{"formula": "calcium fluoride", "sg": "Fm3̄m", "case": "ε_biax = -2.4% in the (001) plane", "xc": "PET-OMat-S+D3(BJ) (machine-learned potential)", "total energy per atom referenced to zero strain [meV atom⁻¹]": 9.135, "mean biaxial stress (tension positive) [GPa]": -4.596}
{"formula": "C5 Ge1 Si5 Sn1", "sg": "Pm", "case": "ε_biax = -2% in the (001) plane", "xc": "PET-MAD-S 1.6 (machine-learned potential)", "total energy per atom referenced to zero strain [meV atom⁻¹]": 12.04, "mean biaxial stress (tension positive) [GPa]": -7.859}
{"formula": "Ge1 Se6 Sn2", "sg": "C2/m", "case": "ε_biax = -2.4% in the (001) plane", "xc": "CHGNet 0.3.0+D3(BJ) (machine-learned potential)", "total energy per atom referenced to zero strain [meV atom⁻¹]": 2.783, "mean biaxial stress (tension positive) [GPa]": -0.659}
{"formula": "TaMo3S6Se2", "sg": "Pm", "case": "+2% biaxial strain in the (001) plane, other dimensions held", "xc": "PBE+D3(BJ)", "total energy per atom referenced to zero strain [meV atom⁻¹]": 11.31, "mean biaxial stress (tension positive) [GPa]": 4.746}
{"formula": "B1 K1 Li2 N2", "sg": "I4/mmm", "case": "ε_biax = +0.5% in the (110) plane", "xc": "DFT (LDA)", "total energy per atom referenced to zero strain [meV atom⁻¹]": 0.189, "mean biaxial stress (tension positive) [GPa]": 0.807}
{"formula": "RuCo3GeSi3", "sg": "R3", "case": "-0.75% biaxial strain in the (0001) plane", "xc": "PET-OMat-S (machine-learned potential)", "total energy per atom referenced to zero strain [meV atom⁻¹]": 1.466, "mean biaxial stress (tension positive) [GPa]": -2.653}
{"formula": "Al3 B8 Mg1", "sg": "Pmmm", "case": "ε_biax = +3.6% in the (001) plane", "xc": "PET-MAD-S 1.6 (machine-learned potential)", "total energy per atom referenced to zero strain [meV atom⁻¹]": 27.94, "mean biaxial stress (tension positive) [GPa]": 13.84}
{"formula": "Ge3 Si2 Sn1", "sg": "Imm2", "case": "under uniaxial strain of +1% in the [001] direction, other dimensions fixed", "xc": "DFT (PBEsol)", "total energy per atom referenced to zero strain [meV atom⁻¹]": 0.789, "uniaxial stress (tension positive) [GPa]": 1.162}